DFT results

| compound | symmetry | case | experimental value | method | result |
|---|---|---|---|---|---|
| LiMn2FeF8 | Immm | - | - | PBE | net magnetization 0.42 μB/atom |
| Gd3 P4 Pd2 | R-3m | - | - | r2SCAN | reaction energy for loss of gadolinium as a solid 3.10 eV/atom |
| EuNb4S5 | P-6m2 | - | - | r2SCAN | ρ 6.64 g/cm3; formation energy ΔE_cp relative to the most competing phases 215 meV/atom; atomisation energy per atom 5.46 eV/atom; N(E_F) 0.48 per eV per atom |
| CaNiSi2O6 | C2/c | - | - | PBE | heat of formation -2.44 eV/atom |
| Li3 S2 Se4 Ta3 | R3m | - | - | PBEsol, harmonic | lowest Γ-point optical phonon frequency (PBEsol, negative if imaginary) 35 cm-1; highest Γ-point phonon frequency without LO-TO splitting (PBEsol) 425 cm-1; min ω_ph(q) over cell-doubling q (PBEsol, < 0 if imaginary) 19 cm-1; GGA-PBEsol frequency of the leading phonon instability (negative, 0 if absent) 0 cm-1; maximum phonon frequency (PBEsol) 432 cm-1; centroid of the PBEsol phonon density of states 218 cm-1 |
| As1 Mn1 Pd1 | Pnma | - | - | r2SCAN | shear modulus G 24 GPa; Young modulus 68 GPa |
| Br6 Cr1 Mo1 | P4_2/m | - | - | r2SCAN+rVV10 | net magnetization 0.00 μB/atom |
| Ag2 Au1 Cs1 Te2 | P-1 | start: r²SCAN | - | G0W0 from r2SCAN | minimum direct gap from r²SCAN-based G₀W₀ 1.74 eV; offset of the smallest direct gap above the band gap in G0W0 starting from r2SCAN 0.12 eV |
| MnRhAs | P-62m | - | - | r2SCAN | ρ 8.58 g/cm3; formation energy ΔE_cp relative to the most competing phases -19 meV/atom; atomisation energy per atom 4.36 eV/atom; N(E_F) 0.54 per eV per atom |
| BiCoO3 | P1 | - | - | r2SCAN+U | heat of formation -1.21 eV/atom |
| Cl4 Mo1 Tl1 | C2/c | - | - | r2SCAN+rVV10 | ρ 4.97 g/cm3; atomisation energy per atom 3.52 eV/atom |
| rock-salt rubidium fluoride | Fm-3m | - | band gap 10.3 eV (NaCl structure) | DD-r2SCANH with spin-orbit coupling | calculated band gap 11.20 eV |